First-principles data

compound & symmetry & system & method & remark & result \\
\hline
MoCo₂Al & P4/mmm & neutral aluminum vacancy (V_Al), 32-atom cell & hybrid DFT (HSE06) & - & density of states within about 0.4 eV of the Fermi level 0.359 states/eV per atom \\
Ti4WIn3 & P4/mmm & - & r2SCAN+SOC & - & density of states within about 0.4 eV of the Fermi level 0.706 states/eV per atom \\
La₃Te₄ & I4̄3d & neutral argon interstitial (Arᵢ), 28-atom cell & DFT (r2SCAN) & - & density of states within about 0.4 eV of the Fermi level 0.653 states/eV per atom \\
IrRh₂CoO₈ & Cmmm & - & DFT (PBEsol) & - & density of states within about 0.4 eV of the Fermi level 0.574 states/eV per atom \\
Zr₄AuN₃ & P6₃/mmc & sulfur dopant on a nitrogen site (S_N) (site 2 of 2), 1 in 18 & r2SCAN-L & - & density of states within about 0.4 eV of the Fermi level 0.440 states/eV per atom \\
Mo₂GaC MAX phase & - & selenium dopant on a carbon site (Se_C), 1 in 8 & DFT (r2SCAN) & - & density of states within about 0.4 eV of the Fermi level 0.514 states/eV per atom \\
Ti12Al6CN5 & P-31m & - & rMS-RPBEl & - & density of states within about 0.4 eV of the Fermi level 0.428 states/eV per atom; energy of mixing from Ti2AlN and Ti2AlC in the P63/mmc structure -4.999 meV/atom \\
CoCu & P3m1 & - & hybrid DFT (HSE06) & doubtful: the cell isn't fully relaxed & density of states within about 0.4 eV of the Fermi level 0.347 states/eV per atom; spin polarisation near the Fermi level -33.81 %; largest spin moment on one atom 2.163 μB \\
AuAl₇ & Fm3̄m & germanium dopant on an aluminum site (Ge_Al) (next to 12 Al), 1 in 56 & optB88-vdW & doubtful & density of states within about 0.4 eV of the Fermi level 0.367 states/eV per atom \\
ZrWN₂ & P6̄m2 & neutral tungsten interstitial (Wᵢ), 32-atom cell & DFT (r2SCAN) & - & density of states within about 0.4 eV of the Fermi level 0.375 states/eV per atom \\
MgY₂N & P6₃/mmc & cadmium dopant on a magnesium site (Cd_Mg), 1 in 8 & optPBE-vdW & - & density of states within about 0.4 eV of the Fermi level 0.868 states/eV per atom \\
Zr₄SiC₂ & Cmcm & - & hybrid DFT (HSE06) & - & density of states within about 0.4 eV of the Fermi level 0.360 states/eV per atom \\
ScCu5 & F-43m & neutral Cu vacancy (16-fold site), 48-atom cell & r2SCAN+D3(BJ)-ATM & doubtful: a label or description may not fit the structure that was computed & density of states within about 0.4 eV of the Fermi level 0.495 states/eV per atom \\
YCu₃P₂ & P1̄ & neutral copper interstitial (Cuᵢ), 24-atom cell & HSE12s & - & density of states within about 0.4 eV of the Fermi level 0.193 states/eV per atom \\
Sc4SbS2 & P21/m & neutral Sb vacancy, 28-atom cell & DFT (PBEsol) & doubtful: it relaxed to a cell whose proportions differ from the given one's by over 8% & density of states within about 0.4 eV of the Fermi level 0.673 states/eV per atom \\
Nb₃Mo₉S₆As₂Se₁₆ & Cm & far pair & r2SCAN+D3(BJ) & - & density of states within about 0.4 eV of the Fermi level 0.426 states/eV per atom; interaction energy of the pair (negative for attraction) -0.057 eV \\
A15 Mo₃Al & - & palladium dopant on a molybdenum site (Pd_Mo), 1 in 24 & hybrid DFT (HSE06) & - & density of states within about 0.4 eV of the Fermi level 0.431 states/eV per atom \\
TiMoC & R3m & Cr substituting for Mo (site 2 of 2), 1 in 8 & DFT (PBEsol) & - & density of states within about 0.4 eV of the Fermi level 0.752 states/eV per atom \\
BaSrAgCuO4 & Pmmm & - & DFT (PBEsol) & - & density of states within about 0.4 eV of the Fermi level 0.236 states/eV per atom; shear modulus (Hill average) 56.49 GPa; Young's modulus (Hill average) 144.0 GPa; energy of mixing from Sr2AgCuO4 and Ba2AgCuO4 in the P4/mmm structure 5.363 meV/atom; Poisson's ratio (Hill average) 0.274; longitudinal speed of sound in a polycrystal 5.271 km/s \\
CeNi₂Si₂ & I4/mmm & - & DFT (PBEsol) & - & density of states within about 0.4 eV of the Fermi level 1.649 states/eV per atom \\
La₄CuO₇ & C2/m & - & DFT (PBEsol) & - & density of states within about 0.4 eV of the Fermi level 0.061 states/eV per atom \\
Th3P4-type La₃S₄ & - & - & DFT-LDA & doubtful: the average over energy may be far from the value at the Fermi level itself, and can even change the other way & density of states within about 0.4 eV of the Fermi level 0.693 states/eV per atom \\
La₂Co₂PbGe₃Si₂ & C2 & - & DFT (PBEsol) & - & density of states within about 0.4 eV of the Fermi level 0.391 states/eV per atom; shear modulus (Hill average) 57.64 GPa; Young's modulus (Hill average) 145.5 GPa; highest zone-centre vibration of the computed cell 377.3 cm⁻¹; energy of mixing from LaCoGe2Si and LaCoPb2Si in the I4mm structure 30.27 meV/atom; Poisson's ratio (Hill average) 0.262 \\
Fe₁₂PtPd₃ & Im3̄m & neutral iron vacancy (V_Fe), 32-atom cell & MS-B86bl & - & density of states within about 0.4 eV of the Fermi level 0.872 states/eV per atom; spin polarisation near the Fermi level -64.28 %; net spin moment of the cell 68.12 μB; largest spin moment on one atom 2.900 μB \\